Formula & Space group & System & Functional & Remark & Result & observed \\
\hline
monoclinic ordered Si$_{0.5}$Ge$_{0.25}$Sn$_{0.25}$ & Cm, No. 8 & -1.5% [010] uniaxial strain, lateral dimensions fixed & PET-OMAD-S (machine-learned potential) & without LO-TO splitting & top optical phonon 437 cm-1 & - \\
CaPdAl6 & P4/mmm & -2.4% biaxial strain in the (001) plane & r2SCAN & - & strain normal to the (001) plane 2.682 % & - \\
SrTiSi2O7 & Cmcm & -0.75% uniaxial strain along [001] & PBEsol & - & volume 12.4 Å³/atom & - \\
orthorhombic ordered HgSe$_{0.2}$Te$_{0.8}$ & Imm2, No. 44 & - & PBEsol & doubtful & mean lattice thermal conductivity at 300 K 1.240 W/(m K); mean lattice thermal conductivity at 300 K with a single isotope of each element 1.242 W/(m K) & HgSe0.2Te0.8 (alloy, zincblende, F-43m): thermal conductivity 0.66 W/(m K) (polycrystal, 293 K, lattice part) \\
In3Ga2AlAs6 & P-4m2 & - & r2SCAN & - & lowest optical phonon at the zone centre (negative if imaginary) 44.74 cm⁻¹; mean lattice thermal conductivity at 300 K 18.46 W/(m K); lattice thermal conductivity across the c axis at 300 K 20.85 W/(m K); lattice thermal conductivity along the c axis at 300 K 13.66 W/(m K); mean lattice thermal conductivity at 300 K with a single isotope of each element 18.53 W/(m K) & - \\
tetragonal Ni$_{2}$AgGe & P4/mmm, No. 123 & - & N12 & doubtful: it relaxed to a cell whose proportions differ from the given one's by over 8% & volume 12.8 Å³/atom & - \\
monoclinic Ag$_{2}$B$_{2}$Te$_{2}$SSe & C2, No. 5 & - & r2SCAN & - & energy of formation -0.04 eV/atom & - \\
hexagonal Ba$_{3}$NAs & P6$_{3}$/mmc, No. 194 & - & r2SCAN+SOC & - & hole mass (harmonic mean over directions) 0.283 m_e & - \\
BaY & P-3m1 & - & PET-OMat-S (machine-learned potential) & - & volume 43.3 Å³/atom & - \\
tetragonal HfZrN$_{2}$O & I4mm, No. 107 & - & LDA & without LO-TO splitting & top optical phonon 814 cm-1 & - \\
orthorhombic TiWPtAl$_{3}$ & Amm2, No. 38 & -2% uniaxial strain parallel to [010] & HSE06 & - & volume 14.9 Å³/atom & - \\
hexagonal AgCuFe$_{2}$O$_{4}$ & P$\bar{6}$m2, No. 187 & - & PET-OMat-S (machine-learned potential) & - & elastic constant C44 31.92 GPa; Poisson's ratio (Hill average) 0.271 & - \\
orthorhombic copper(II) metasilicate & Pmma, No. 51 & +0.5% isotropic strain within the (001) plane & rVV10 & not the ground state & largest spin moment on one atom 0.665 μB; energy relative to the unstrained cell 0.304 meV/atom; mean in-plane stress, positive in tension 0.823 GPa & - \\
monoclinic Mg$_{6}$IrRh$_{2}$Cu$_{3}$ & C2/m, No. 12 & - & HSE06 & - & theoretical band gap 0.00 eV & - \\
Li3SbSe4 & P-43m & - & DD-RSH-CAM & - & theoretical band gap 3.98 eV & - \\
tetragonal CaPtAu$_{2}$ & P4/mmm, No. 123 & - & r2SCAN+SOC & - & theoretical band gap 0.00 eV & - \\